PBEsol on HSE06 geometries gives Mg on Si's site in 4H-SiC in P63mc (4H polytype, charge 0, spin 1, on the quasi-cubic site of Si, about Cs symmetry, nucleus: C with 3 Si at 1.84 to 1.85 Å and 1 Mg at 2.11 Å, 3.47 Å from the atom with the most spin, mean of 2 alike) an isotropic HFCC for ¹³C of 9.56 MHz, a ¹³C anisotropic hyperfine parameter b (A∥ = a + 2b) of 13.1 MHz and a Voronoi spin population of the atom of 0.295 electrons.

DD-PBE0 on HSE06 geometries predicts that a substitutional fluorine dopant in diamond (C) (charge -2, spin 1/2, about Cs symmetry, nucleus: C with 4 C at 1.46 to 1.55 Å, 1.46 Å from the atom with the most spin) has an isotropic HFCC for ¹³C of -23.2 MHz, a ¹³C anisotropic hyperfine parameter b (A∥ = a + 2b) of 1.02 MHz and a Voronoi spin population of the atom of -0.005 electrons.